| crystal | space group | system | theory | result |
|---|---|---|---|---|
| Mo | Im-3m | ordered alloy with Mg on 1 of 16 Mo sites, neutral Mo15Mg cell of symmetry Pm-3m | GGA-PBEsol | mean lattice parameter ⟨a⟩ (host-cell basis) 3.134 Å |
| elemental ruthenium | P63/mmc, No. 194 | periodically ordered alloy containing 1 Ga_Ru per 16 Ru lattice sites, Ru15Ga (P-6m2), uncharged cell | RPBE | mean lattice parameter ⟨a⟩ (host-cell basis) 2.739 Å; mean cell parameter c, normalised to the host cell 4.324 Å |
| titanium(III) nitride | Fm-3m, No. 225 | periodically ordered alloy containing 1 P_N per 8 N lattice sites, neutral Ti8N7P cell of symmetry Fm-3m | GGA-PBEsol | mean lattice parameter ⟨a⟩ (host-cell basis) 4.310 Å |
| wolfram | Im-3m, No. 229 | periodically ordered alloy containing 1 Y_W per 16 W lattice sites, W15Y (Pm-3m), neutral cell | RPBE | mean lattice parameter ⟨a⟩ (host-cell basis) 3.224 Å |
| copper | Fm-3m, No. 225 | periodically ordered alloy containing 1 P_Cu per 16 Cu lattice sites, charge-neutral Cu15P supercell (Im-3m) | RPBE | mean lattice parameter ⟨a⟩ (host-cell basis) 3.675 Å |
| germanium | Fd-3m, No. 227 | periodically ordered alloy containing 1 Ga_Ge per 16 Ge lattice sites, Ge15Ga (F-43m), uncharged cell | RPBE | mean lattice parameter ⟨a⟩ (host-cell basis) 5.814 Å |